Computed values

We ran r2SCAN meta-GGA on an O vacancy in a stack of monoclinic HfO2(001) between TaN(001) electrodes (7.6 Å from the electrode's outer plane at interface 1, in the monoclinic HfO2, at a site bonded to 3 Hf, 7.5×10¹³ per cm²) (remark: one site in one model) and found that its defect charge q for the Fermi level at that of the electrode is 0.00 e and its smallest Hf-Hf separation across the vacancy is 3.22 angstrom.
We ran r2SCAN meta-GGA on an O vacancy in an Mo(110)/monoclinic HfO2(010)/Mo(110) stack with 5.6 more O per nm² (in the m-HfO2 dielectric, 9.4 Å from the terminating plane of the electrode at interface 1, first shell of 4 Hf, density per area 9.4×10¹³ cm⁻²) (remark: one site in one model) and found that its defect charge q for the Fermi level at that of the electrode is 0.00 e, its number of electrons transferred from the defect to the electrode (Bader) is 0.00 and its smallest Hf-Hf separation across the vacancy is 3.39 angstrom.
We ran r2SCAN meta-GGA on oxygen vacancy in TiN(001)/m-HfO2(010)/TiN(001) stack with 3.7 extra O atoms per nm² (in the m-HfO2 dielectric, 4.7 Å from the terminating plane of the electrode at interface 2, first shell of 3 Hf, density per area 9.4×10¹³ cm⁻²) (remark: one site in one model; only metastable here) and found that its defect charge q for the Fermi level at that of the electrode is 1 e, its number of electrons transferred from the defect to the electrode (Bader) is 0.54 and its smallest Hf-Hf separation across the vacancy is 3.56 angstrom.
We ran LAK on N_O in W(110)/m-HfO2(010)/W(110) (O excess of 5.6 nm⁻²) (in the m-HfO2 dielectric, 9.0 Å from the terminating plane of the electrode at interface 1, first shell of 3 Hf, density per area 9.4×10¹³ cm⁻²) (remark: one site in one model; the defect moves or rebonds away from this site) and found that its defect charge q for the Fermi level at that of the electrode is -1 e, its number of electrons transferred from the defect to the electrode (Bader) is -0.43 and its Bader charge of the N atom is -1.72 e.
When interstitial H in a stack of amorphous HfO2 and amorphous SiO2 between TiN(001) electrodes with 1.7 more O per nm² (10.4 Å from the electrode's outer plane at interface 2 (with the amorphous SiO2) and 0.5 Å from the boundary between the oxides, in the amorphous SiO2, 8.6×10¹³ per cm²) is calculated with r2SCAN meta-GGA (remark: one site in one model; the charge is unsure), the defect charge q for the Fermi level at that of the electrode is -1 e.
We ran LAK on the oxygen monovacancy in a TiN(111)/Hf0.5Zr0.5O2 (orthorhombic)/TiN(111) trilayer containing 5.6 surplus O atoms per nm² (orthorhombic Hf0.5Zr0.5O2 side of interface 2, 6.2 Å from the outer electrode plane, site with 2 Hf and 1 Zr nearest neighbors, sheet density 6.3×10¹³ cm⁻²) (remark: one site in one model; the oxide holds a little charge at the Fermi level) and found that its defect charge q for the Fermi level at that of the electrode is 0.00 e.
When O_i in the Ru(0001)/a-SiO2/Ru(0001) stack with 1.1 excess O per nm² (5.8 Å from the electrode's outermost atomic layer at interface 1, in the amorphous SiO2, 10.5×10¹³ cm⁻²) is calculated with HSE06 hybrid DFT (remark: one site in one model; another charge is nearly as low; includes a false magnetism of the electrode), the defect charge q for the Fermi level at that of the electrode is 0.00 e, the number of electrons transferred from the defect to the electrode (Bader) is 0.00, the length of the O atom's shortest bond, to O is 1.45 Å and the Bader charge of the O atom is -0.84 e.
When an O vacancy in a stack of amorphous Al2O3 between Ru(0001) electrodes (5.4 Å from the electrode's outer plane at interface 1, in the amorphous Al2O3, at a site bonded to 3 Al, 10.5×10¹³ per cm²) is calculated with HSE06 hybrid DFT (remark: one site in one model; only metastable here; another charge is nearly as low; includes a false magnetism of the electrode), the defect charge q for the Fermi level at that of the electrode is 1 e, the number of electrons transferred from the defect to the electrode (Bader) is 0.46 and the smallest Al-Al separation across the vacancy is 2.99 angstrom.
We ran LAK on an O vacancy in a stack of amorphous SiO2 between W(110) electrodes with 1.8 more O per nm² (9.8 Å from the electrode's outer plane at interface 2, in the amorphous SiO2, at a site bonded to 2 Si, 8.8×10¹³ per cm²) (remark: one site in one model) and found that its defect charge q for the Fermi level at that of the electrode is 0.00 e and its number of electrons transferred from the defect to the electrode (Bader) is 0.01.
We ran r2SCAN meta-GGA on La_Zr in the TiN(001)–m-ZrO2(010)–TiN(001) capacitor stack (in the m-ZrO2 dielectric, 10.7 Å from the terminating plane of the electrode at interface 2, first shell of 7 O, density per area 9.2×10¹³ cm⁻²) (remark: one site in one model) and found that its defect charge q for the Fermi level at that of the electrode is -1 e, its number of electrons transferred from the defect to the electrode (Bader) is -0.37, its Bader charge of the La atom is 2.14 e and its distance from the La atom to its nearest bonded neighbour, O is 2.27 angstrom.
We ran LAK on an O vacancy in a stack of monoclinic HfO2(001) between Ti3AlC(001) electrodes (7.5 Å from the electrode's outer plane at interface 2, in the monoclinic HfO2, at a site bonded to 3 Hf, 7.5×10¹³ per cm²) (remark: one site in one model) and found that its defect charge q for the Fermi level at that of the electrode is 0.00 e and its number of electrons transferred from the defect to the electrode (Bader) is 0.01.
We ran LAK on an O vacancy in a stack of amorphous SiO2 between TaN(001) electrodes with 4.0 more O per nm² (8.0 Å from the electrode's outer plane at interface 2, in the amorphous SiO2, at a site bonded to 2 Si, 8.0×10¹³ per cm²) (remark: one site in one model) and found that its defect charge q for the Fermi level at that of the electrode is 0.00 e.
We ran HSE06 hybrid DFT on F on O's site in a stack of amorphous SiO2 between TiN(001) electrodes with 1.7 more O per nm² (9.0 Å from the electrode's outer plane at interface 1, in the amorphous SiO2, at a site bonded to 2 Si, 8.6×10¹³ per cm²) (remark: one site in one model; the defect moves or rebonds away from this site) and found that its defect charge q for the Fermi level at that of the electrode is 0.00 e, its number of electrons transferred from the defect to the electrode (Bader) is 0.00, its distance from the F atom to its nearest bonded neighbour, Si is 1.57 angstrom and its Bader charge of the F atom is -0.88 e.
We ran LAK on an O vacancy in a stack of monoclinic HfO2(001) between TaC(001) electrodes (4.7 Å from the electrode's outer plane at interface 2, in the monoclinic HfO2, at a site bonded to 3 Hf, 7.5×10¹³ per cm²) (remark: one site in one model; the charge is unsure) and found that its defect charge q for the Fermi level at that of the electrode is 1 e.
When H-for-O substitution in the Mo(110)/a-SiO2/Mo(110) stack (excess O: 1.8 nm⁻²) (amorphous SiO2 region, 9.2 Å away from the last atomic plane of the electrode at interface 1, bonded to 2×Si, 8.9×10¹³ cm⁻²) is calculated with HSE06 hybrid DFT (remark: one site in one model), the defect charge q for the Fermi level at that of the electrode is 0.00 e, the number of electrons transferred from the defect to the electrode (Bader) is -0.01, the distance from the H atom to its nearest bonded neighbour, Si is 1.45 angstrom and the Bader charge of the H atom is -0.68 e.
We ran r2SCAN meta-GGA on oxygen vacancy in TaN(001)/a-Al2O3/TaN(001) stack with 4.8 extra O atoms per nm² (amorphous Al2O3 region, 7.8 Å away from the last atomic plane of the electrode at interface 1, bonded to 3×Al, 8.0×10¹³ cm⁻²) (remark: one site in one model) and found that its defect charge q for the Fermi level at that of the electrode is 2 e, its number of electrons transferred from the defect to the electrode (Bader) is 0.85 and its smallest Al-Al separation across the vacancy is 3.34 angstrom.
When C-for-O substitution in the Mo(110)/a-Al2O3/Mo(110) stack (excess O: 6.2 nm⁻²) (amorphous Al2O3 region, 8.9 Å away from the last atomic plane of the electrode at interface 1, bonded to 3×Al, 8.9×10¹³ cm⁻²) is calculated with r2SCAN meta-GGA (remark: one site in one model), the defect charge q for the Fermi level at that of the electrode is -1 e, the number of electrons transferred from the defect to the electrode (Bader) is -0.45, the Bader charge of the C atom is -2.31 e and the distance from the C atom to its nearest bonded neighbour, Al is 1.84 angstrom.
We ran r2SCAN meta-GGA on interstitial O in a stack of monoclinic HfO2(010) between Pt(111) electrodes (9.6 Å from the electrode's outer plane at interface 2, in the monoclinic HfO2, 9.4×10¹³ per cm²) (remark: one site in one model) and found that its defect charge q for the Fermi level at that of the electrode is -2 e, its number of electrons transferred from the defect to the electrode (Bader) is -0.78, its Bader charge of the O atom is -1.32 e and its distance from the O atom to its nearest bonded neighbour, Hf is 2.09 angstrom.
We ran LAK on an O vacancy in a stack of amorphous ZrO2 between Pt(111) electrodes (7.7 Å from the electrode's outer plane at interface 1, in the amorphous ZrO2, at a site bonded to 4 Zr, 9.9×10¹³ per cm²) (remark: one site in one model; the defect moves or rebonds away from this site; includes another atom's leaving its site; run without spin) and found that its defect charge q for the Fermi level at that of the electrode is 2 e and its number of electrons transferred from the defect to the electrode (Bader) is 0.76.
When an O vacancy in a stack of amorphous Al2O3 between W(110) electrodes with 6.2 more O per nm² (9.5 Å from the electrode's outer plane at interface 2, in the amorphous Al2O3, at a site bonded to 3 Al, 8.8×10¹³ per cm²) is calculated with HSE06 hybrid DFT (remark: one site in one model), the defect charge q for the Fermi level at that of the electrode is 0.00 e, the number of electrons transferred from the defect to the electrode (Bader) is 0.01 and the smallest Al-Al separation across the vacancy is 2.79 angstrom.
When O_i in an a-Al2O3 stack with TiN(001) electrodes on both sides (7.4 Å from the electrode's outermost atomic layer at interface 1, in the amorphous Al2O3, 8.6×10¹³ cm⁻²) is calculated with LAK (remark: one site in one model; includes another atom's leaving its site), the defect charge q for the Fermi level at that of the electrode is -2 e, the number of electrons transferred from the defect to the electrode (Bader) is -1.34 and the Bader charge of the O atom is -1.69 e.